{"compound": "alpha-PbO2-type tin dioxide", "experimental value": "SnO2 (cassiterite, P42/mnm): refractive index = 1.9968 (at 589 nm, anisotropic crystal)", "method": "SOGGA", "photon energy at which the absorption coefficient reaches 10 μm⁻¹ [eV]": 3.446, "R(589 nm) [%]": 15.53, "refractive index at 589 nm": 2.288, "589 nm extinction coefficient": 0.150, "refractive index at 193 nm": 2.225, "193 nm extinction coefficient": 0.717}